Calculated properties

BaNi6As2 (space group P4/mmm) by DFT (r2SCAN) → unsigned quadrupole coupling constant (QCC) of As 19.9 MHz, highest zero-field quadrupole resonance frequency of the As nuclei 9.94 MHz
BaMnBiF (space group P4/nmm) by r2SCAN+rVV10 → unsigned quadrupole coupling constant (QCC) of Mn 6.07 MHz, highest zero-field quadrupole resonance frequency of the Mn nuclei 1.82 MHz, principal component of the electric field gradient at the bismuth site -5.03 ×10²¹ V/m², η of the EFG at Bi 0.00, unsigned quadrupole coupling constant (QCC) of Bi 51.3 MHz, highest zero-field quadrupole resonance frequency of the Bi nuclei 8.55 MHz